First-principles data

AsGa$_{2}$P (space group No. 35) (uniaxial strain ∥ [100]: -3%, transverse dimensions constant) was studied in DFT (PBEsol), where its average electron effective mass equals 0.17 m₀.
Within DFT-LDA, AlBP$_{2}$ (space group No. 25) is found to have an average electron effective mass of 0.45 m₀.